1. cubic NaO₃Cl, Mg-on-Na substitution, 1 of 8 replaced: TASK total magnetization of the cell 0.999 Bohr magnetons, highest spin magnetic moment among all atomic sites 0.117 Bohr magnetons
2. Co1 Ge1 Pd1 (P-62m), neutral Co antisite on the Ge site (next to 3 Co, 2 Ge and 6 Pd), calculated in a cell of 27 atoms: HSE06 (remark: not the ground state) density of states within about 0.4 eV of the Fermi energy 0.264 states/eV per atom, degree of spin polarisation around E_F -19.85 %, total magnetization of the cell 18.22 Bohr magnetons, highest spin magnetic moment among all atomic sites 2.038 Bohr magnetons
3. ordered Cd₀.₂₅Zn₀.₇₅Te (R3m), (11-20) surface, 10.9 Å thick layer: HSE06 E_vac − E_CBM 3.33 eV
4. CsCdAs (P4/nmm), (100) surface, 13.8 Å film: HSE06 computed bandgap energy 0.85 eV
5. Al3 Ga2 Mg3 Pd1 (P31m), neutral missing Al atom, calculated in a cell of 27 atoms: rMS-RPBEl density of states within about 0.4 eV of the Fermi energy 0.368 states/eV per atom
6. Ti2Bi (I4/mmm), Sn substituting for Bi, 1 in 10: MACE-MPA-0 (machine-learned potential) substitution energy E_sub -0.48 eV
7. Al2 Cu2 Hf2 Ni1 Rh1 (P-4m2), Ru-on-Rh substitution, 1 of 4 replaced: r2SCAN+rVV10+SOC density of states within about 0.4 eV of the Fermi energy 0.495 states/eV per atom
8. ordered HgS₀.₄Te₀.₆ (I-4m2), (100) surface, 8.9 Å thick layer: r2SCAN (remark: doubtful: the cells may differ in a second way, such as a distortion that only some of them made, so their differences needn't come from the stated change) specific surface energy 0.14 J m⁻²
9. Br1 Cu1 O2 (R-3m), (11-20) surface, 4.7 Å thick layer: HISS total magnetic moment per atom 0.33 μB per atom
10. Ag2HgSiS3Te (Cm), (010) surface, 7.9 Å film: HSE06 average nearest-neighbour interatomic distance 2.315 Å, film thickness (nucleus to nucleus) 7.712 Å, shortest interatomic distance 2.055 Å
11. As1 Cu1 Sr1 (P6₃/mmc), (11-20) surface, 6.3 Å thick layer: r2SCAN computed bandgap energy 0.45 eV
12. Na2BrCl (P4/mmm): r2SCAN (remark: doubtful: the differences between the cells may be largely numerical noise or rounding) average volume per atom 23.7 A^3/atom
13. InAlSe2 (I4/mcm), (100) surface, 8.1 Å film: PBEsol (remark: doubtful) density of states within about 0.2 eV of the Fermi energy 0.158 states/eV per atom
14. Ge2 Nb1 Ti2 (P4/mbm), neutral missing Ti atom, calculated in a cell of 40 atoms: r2SCAN mean outward NN displacement Δr around the defect -0.110 Å, maximum change in position of a host atom 0.217 Å
15. Co2 Pt1 Ti1 (P4/mmm): MACE-MPA-0 (machine-learned potential) elastic tensor component C44 148.0 GPa, Poisson's ratio ν_H in the Hill approximation 0.280
16. Hf3 S9 Te1 Zr2, Sb-on-S substitution (site 3 of 9) in a sheet, 1 of 18 replaced: HSE06 computed widest band gap in the vicinity of the Fermi level 0.344 eV, computed energy gap between occupied and unoccupied states 0.000 eV
17. Cu2 Sn3, (0001)-oriented film, ~13 Å thick, outermost Sn replaced by In: r2SCAN (remark: doubtful) density of states within about 0.2 eV of the Fermi energy 0.391 states/eV per atom
18. As1 Pt1 Sr1 (I4₁md), (110) surface, 13.6 Å thick layer: r2SCAN density of states within about 0.2 eV of the Fermi energy 0.461 states/eV per atom
19. F6 Ni1 Sn2 (P-3), two-dimensional (2D) nanosheet, 1-layer slab: r2SCAN+rVV10 highest spin magnetic moment among all atomic sites 1.751 Bohr magnetons
20. PtPdNi2Si2 (P4mm): PBEsol density of states within about 0.4 eV of the Fermi energy 0.202 states/eV per atom
21. ordered Si₀.₅Ge₀.₂₅Sn₀.₂₅ (Pmm2), neutral Sn antisite on the Si site (site 2 of 4), calculated in a cell of 32 atoms: HSE06 density of states within about 0.4 eV of the Fermi energy 0.052 states/eV per atom
22. Ba1 F1 Mn1 P1 (P4/nmm), (100) surface, 7.9 Å thick layer: PBEsol+DMFT largest screened d-shell local moment in the paramagnetic phase 4.504 Bohr magnetons, largest instantaneous d-shell magnetic moment 4.561 Bohr magnetons
23. Co1 Cu2 Ni1 (R3m), (11-20) surface, 7.4 Å thick layer: HSE06 total magnetic moment per atom 0.72 μB per atom
24. Au1 Cu3 Ni1 Zr1 (R3m): SevenNet-0 (machine-learned potential) isotropic aggregate V_S 1.958 km s⁻¹, Debye temperature Θ_D from the average sound velocity 272.8 K
25. Mg2Ni3In (P63/mmc), neutral Mg-on-In antisite, 36-atom cell, from the pure elements: LDA (remark: doubtful: it includes the strain energy of another functional's geometry) ΔE_f 0.64 eV
26. ScAgV2O7 (C2), Mo substituting for V, 1 in 6: r2SCAN total magnetization of the cell 1 Bohr magnetons, highest spin magnetic moment among all atomic sites 0.398 Bohr magnetons
27. Ca5Mg4Y (P4/mmm), (110) surface, 10.9 Å film: HSEsol (remark: doubtful: it includes the strain energy of another functional's geometry) specific surface energy 0.59 J m⁻²
28. Cd1 Hg2 S1 Te2 (Imm2), (100) surface, 8.9 Å thick layer: r2SCAN E_vac − E_VBM 5.33 eV
29. Mg1 N6 Ti5 (C2/m), Mo-on-Ti substitution (site 3 of 3), 1 of 15 replaced: PBEsol substitution energy E_sub 2.78 eV
30. ordered NbAs₀.₁₂₅P₀.₈₇₅ (Amm2), Bi-on-P substitution (site 3 of 5), 1 of 14 replaced: r2SCAN substitution energy E_sub 3.87 eV
31. Bi2 Ga1 Hf6 (P-62m), (10-10) surface, 6.6 Å thick layer: LDA work function φ 4.08 eV
32. Cd3 S1 Se3 Zn1 (Pm), neutral missing Se atom (site 3 of 3), 32-atom supercell, referenced to the pure elements: optB88-vdW (remark: doubtful: it includes the strain energy of another functional's geometry) ΔE_f 1.65 eV